Calculated properties

## AlCdSbTe (Pmn21), temperature: 300
r²SCAN+rVV10 results
c-axis lattice thermal conductivity at 300 K from the Boltzmann transport equation with r2SCAN: 5.10 W/m·K

## NbO6ScSr2 (P21/c), temperature: 300
DFT-r2SCAN results
c-axis lattice thermal conductivity at 300 K from the Boltzmann transport equation with r2SCAN: 3.21 W/m·K

## CdTe (R3m), temperature: 300
DFT-r2SCAN results
c-axis lattice thermal conductivity at 300 K from the Boltzmann transport equation with r2SCAN: 4.49 W/m·K
measured: CdTe (cubic, F-43m): thermal conductivity 6.3 W/(m K) (300 K)

## GeSiTe3 (P21/c), temperature: 300
r²SCAN+D4 results
c-axis lattice thermal conductivity at 300 K from the Boltzmann transport equation with r2SCAN: 1.03 W/m·K